First-principles data

compound  method  remark  result
amorphous Ta80Pb20 oxide  r2SCAN+rVV10  a learned potential made the glass  density 7.761 g cm⁻³; elastic modulus 70.4 GPa; ⟨CN_cation⟩ 5.70; average bond length 2.090 angstrom; formation energy per atom -2.82 eV atom⁻¹
melt-quenched amorphous In0.65Ga0.18Zn0.17O1.415  r2SCAN+rVV10  a learned potential made the glass  density 6.516 g cm⁻³; elastic modulus 111 GPa; ⟨CN_cation⟩ 5.27; average bond length 2.095 angstrom; formation energy per atom -1.79 eV atom⁻¹
a-Fe71B20Ta9  DFT-r2SCAN  a learned potential made the glass  density 8.691 g cm⁻³; mean coordination number 12.2; average bond length 2.513 angstrom; formation energy per atom 0.0221 eV atom⁻¹
amorphous Sn64Si22Zn8In6 oxide  r2SCAN+rVV10  a learned potential made the glass  density 5.585 g cm⁻³; elastic modulus 107 GPa; ⟨CN_cation⟩ 5.33; average bond length 1.996 angstrom; formation energy per atom -1.97 eV atom⁻¹